Simulation summary

We ran EAM (force field) on CoAgCu3 (space group I4mm) and found that its lowest optical phonon frequency at Γ (imaginary shown as negative) is 74.58 cm^-1.

We ran LDA on In2Ga2Se3Te (space group Cm) (+2% biaxial strain in the (100) plane) and found that its strain energy per atom is 5.783 meV per atom and its mean in-plane normal stress in the tension-positive convention is 1.657 GPa.